Task: estimate the G0W0@ωB97X-D3(BJ)//ωB97X-D3(BJ) result for gaseous Rh(C2H4) (name: (ethylene)rhodium) (remark: not checked against measurements).
Answer: binding energy of occupied level 1 (counted from the highest, with levels of like energy grouped) 7.0 eV, binding energy of occupied level 2 (counted from the highest, with levels of like energy grouped) 7.1 eV, binding energy of occupied level 3 (counted from the highest, with levels of like energy grouped) 7.4 eV, binding energy of occupied level 4 (counted from the highest, with levels of like energy grouped) 7.8 eV, binding energy of occupied level 5 (counted from the highest, with levels of like energy grouped) 8.2 eV and binding energy of occupied level 6 (counted from the highest, with levels of like energy grouped) 8.3 eV

Task: estimate the G0W0@ωB97X-D3(BJ)//ωB97X-D3(BJ) result for gaseous Mo(NtBu)Cl (name: (tert-butylimido)chloromolybdenum) (remark: not checked against measurements).
Answer: binding energy of occupied level 1 (counted from the highest, with levels of like energy grouped) 8.1 eV, binding energy of occupied level 2 (counted from the highest, with levels of like energy grouped) 9.0 eV, binding energy of occupied level 3 (counted from the highest, with levels of like energy grouped) 10.2 eV, binding energy of occupied level 4 (counted from the highest, with levels of like energy grouped) 10.3 eV, binding energy of occupied level 5 (counted from the highest, with levels of like energy grouped) 11.3 eV and binding energy of occupied level 6 (counted from the highest, with levels of like energy grouped) 11.6 eV

Task: estimate the G0W0@ωB97X-D3(BJ)//ωB97X-D3(BJ) result for gaseous GaCl3(NH3) (name: amminetrichlorogallium).
Answer: binding energy of occupied level 1 (counted from the highest, with levels of like energy grouped) 11.3 eV

Q: What does G0W0@ωB97X-D3(BJ)//ωB97X-D3(BJ) give for gaseous Ru(CO)4 (name: tetracarbonylruthenium) (remark: not checked against measurements)?
A: The binding energy of occupied level 1 (counted from the highest, with levels of like energy grouped) is 8.1 eV, the binding energy of occupied level 2 (counted from the highest, with levels of like energy grouped) is 8.3 eV, the binding energy of occupied level 3 (counted from the highest, with levels of like energy grouped) is 9.2 eV, the binding energy of occupied level 4 (counted from the highest, with levels of like energy grouped) is 10.1 eV, the binding energy of occupied level 5 (counted from the highest, with levels of like energy grouped) is 14.5 eV and the binding energy of occupied level 6 (counted from the highest, with levels of like energy grouped) is 15.7 eV.

Task: estimate the G0W0@ωB97X-D3(BJ)//ωB97X-D3(BJ) result for gaseous AlBr3 (name: aluminium tribromide).
Answer: binding energy of occupied level 1 (counted from the highest, with levels of like energy grouped) 11.0 eV

Task: estimate the G0W0@ωB97X-D3(BJ)//ωB97X-D3(BJ) result for gaseous Ta(OH)4 (name: tetrahydroxotantalum) (remark: not checked against measurements).
Answer: binding energy of occupied level 1 (counted from the highest, with levels of like energy grouped) 6.7 eV, binding energy of occupied level 2 (counted from the highest, with levels of like energy grouped) 11.4 eV, binding energy of occupied level 3 (counted from the highest, with levels of like energy grouped) 11.8 eV, binding energy of occupied level 4 (counted from the highest, with levels of like energy grouped) 12.1 eV, binding energy of occupied level 5 (counted from the highest, with levels of like energy grouped) 12.3 eV and binding energy of occupied level 6 (counted from the highest, with levels of like energy grouped) 12.8 eV

Task: estimate the G0W0@ωB97X-D3(BJ)//ωB97X-D3(BJ) result for gaseous V(SH)2 (name: bis(sulfanyl)vanadium) (remark: not checked against measurements).
Answer: binding energy of occupied level 1 (counted from the highest, with levels of like energy grouped) 9.2 eV, binding energy of occupied level 2 (counted from the highest, with levels of like energy grouped) 9.5 eV, binding energy of occupied level 3 (counted from the highest, with levels of like energy grouped) 9.7 eV, binding energy of occupied level 4 (counted from the highest, with levels of like energy grouped) 9.8 eV, binding energy of occupied level 5 (counted from the highest, with levels of like energy grouped) 10.0 eV and binding energy of occupied level 6 (counted from the highest, with levels of like energy grouped) 10.0 eV

Task: estimate the G0W0@ωB97X-D3(BJ)//ωB97X-D3(BJ) result for gaseous SiMe2(iBu) (name: isobutyldimethylsilicon) (remark: not checked against measurements).
Answer: binding energy of occupied level 1 (counted from the highest, with levels of like energy grouped) 7.4 eV, binding energy of occupied level 2 (counted from the highest, with levels of like energy grouped) 10.3 eV, binding energy of occupied level 3 (counted from the highest, with levels of like energy grouped) 10.9 eV, binding energy of occupied level 4 (counted from the highest, with levels of like energy grouped) 11.8 eV, binding energy of occupied level 5 (counted from the highest, with levels of like energy grouped) 11.8 eV and binding energy of occupied level 6 (counted from the highest, with levels of like energy grouped) 12.4 eV

Task: estimate the G0W0@ωB97X-D3(BJ)//ωB97X-D3(BJ) result for gaseous ReF5 (name: rhenium pentafluoride) (remark: not checked against measurements).
Answer: binding energy of occupied level 1 (counted from the highest, with levels of like energy grouped) 10.8 eV, binding energy of occupied level 2 (counted from the highest, with levels of like energy grouped) 14.7 eV, binding energy of occupied level 3 (counted from the highest, with levels of like energy grouped) 15.1 eV, binding energy of occupied level 4 (counted from the highest, with levels of like energy grouped) 15.4 eV, binding energy of occupied level 5 (counted from the highest, with levels of like energy grouped) 17.0 eV and binding energy of occupied level 6 (counted from the highest, with levels of like energy grouped) 17.3 eV

Q: What does G0W0@ωB97X-D3(BJ)//ωB97X-D3(BJ) give for gaseous ZrOF (name: fluorooxozirconium) (remark: not checked against measurements)?
A: The binding energy of occupied level 1 (counted from the highest, with levels of like energy grouped) is 7.3 eV, the binding energy of occupied level 2 (counted from the highest, with levels of like energy grouped) is 11.6 eV, the binding energy of occupied level 3 (counted from the highest, with levels of like energy grouped) is 11.8 eV, the binding energy of occupied level 4 (counted from the highest, with levels of like energy grouped) is 14.6 eV, the binding energy of occupied level 5 (counted from the highest, with levels of like energy grouped) is 15.0 eV and the binding energy of occupied level 6 (counted from the highest, with levels of like energy grouped) is 26.1 eV.

Task: estimate the G0W0@ωB97X-D3(BJ)//ωB97X-D3(BJ) result for gaseous FeCp (name: (cyclopentadienyl)iron) (remark: not checked against measurements; a ground state's spin is unsure).
Answer: binding energy of occupied level 1 (counted from the highest, with levels of like energy grouped) 6.9 eV, binding energy of occupied level 2 (counted from the highest, with levels of like energy grouped) 8.5 eV, binding energy of occupied level 3 (counted from the highest, with levels of like energy grouped) 8.7 eV, binding energy of occupied level 4 (counted from the highest, with levels of like energy grouped) 9.2 eV, binding energy of occupied level 5 (counted from the highest, with levels of like energy grouped) 11.4 eV and binding energy of occupied level 6 (counted from the highest, with levels of like energy grouped) 12.4 eV

Q: What does G0W0@ωB97X-D3(BJ)//ωB97X-D3(BJ) give for gaseous BBr2 (name: boron dibromide) (remark: not checked against measurements)?
A: The binding energy of occupied level 1 (counted from the highest, with levels of like energy grouped) is 8.7 eV, the binding energy of occupied level 2 (counted from the highest, with levels of like energy grouped) is 11.2 eV, the binding energy of occupied level 3 (counted from the highest, with levels of like energy grouped) is 11.4 eV, the binding energy of occupied level 4 (counted from the highest, with levels of like energy grouped) is 12.3 eV, the binding energy of occupied level 5 (counted from the highest, with levels of like energy grouped) is 12.6 eV and the binding energy of occupied level 6 (counted from the highest, with levels of like energy grouped) is 12.9 eV.

Task: estimate the G0W0@ωB97X-D3(BJ)//ωB97X-D3(BJ) result for gaseous ScCl3(thf) (name: trichloro(tetrahydrofuran)scandium) (remark: not checked against measurements).
Answer: binding energy of occupied level 1 (counted from the highest, with levels of like energy grouped) 10.9 eV, binding energy of occupied level 2 (counted from the highest, with levels of like energy grouped) 11.3 eV, binding energy of occupied level 3 (counted from the highest, with levels of like energy grouped) 11.5 eV, binding energy of occupied level 4 (counted from the highest, with levels of like energy grouped) 12.0 eV, binding energy of occupied level 5 (counted from the highest, with levels of like energy grouped) 12.0 eV and binding energy of occupied level 6 (counted from the highest, with levels of like energy grouped) 12.3 eV

Q: What does G0W0@ωB97X-D3(BJ)//ωB97X-D3(BJ) give for gaseous WO2(NH2)2 (name: diamidodioxotungsten) (remark: not checked against measurements)?
A: The binding energy of occupied level 1 (counted from the highest, with levels of like energy grouped) is 10.1 eV, the binding energy of occupied level 2 (counted from the highest, with levels of like energy grouped) is 11.0 eV, the binding energy of occupied level 3 (counted from the highest, with levels of like energy grouped) is 11.1 eV, the binding energy of occupied level 4 (counted from the highest, with levels of like energy grouped) is 11.9 eV, the binding energy of occupied level 5 (counted from the highest, with levels of like energy grouped) is 12.8 eV and the binding energy of occupied level 6 (counted from the highest, with levels of like energy grouped) is 13.3 eV.

Q: What does G0W0@ωB97X-D3(BJ)//ωB97X-D3(BJ) give for gaseous Zr(NMe2)2(OH) (name: bis(dimethylamido)(hydroxo)zirconium) (remark: not checked against measurements)?
A: The binding energy of occupied level 1 (counted from the highest, with levels of like energy grouped) is 5.7 eV, the binding energy of occupied level 2 (counted from the highest, with levels of like energy grouped) is 8.2 eV, the binding energy of occupied level 3 (counted from the highest, with levels of like energy grouped) is 8.5 eV, the binding energy of occupied level 4 (counted from the highest, with levels of like energy grouped) is 10.6 eV, the binding energy of occupied level 5 (counted from the highest, with levels of like energy grouped) is 10.6 eV and the binding energy of occupied level 6 (counted from the highest, with levels of like energy grouped) is 11.1 eV.

Task: estimate the G0W0@ωB97X-D3(BJ)//ωB97X-D3(BJ) result for gaseous Fe(PF3)2 (name: bis(trifluorophosphine)iron) (remark: not checked against measurements).
Answer: binding energy of occupied level 1 (counted from the highest, with levels of like energy grouped) 7.3 eV, binding energy of occupied level 2 (counted from the highest, with levels of like energy grouped) 7.8 eV, binding energy of occupied level 3 (counted from the highest, with levels of like energy grouped) 8.2 eV, binding energy of occupied level 4 (counted from the highest, with levels of like energy grouped) 8.7 eV, binding energy of occupied level 5 (counted from the highest, with levels of like energy grouped) 9.1 eV and binding energy of occupied level 6 (counted from the highest, with levels of like energy grouped) 12.2 eV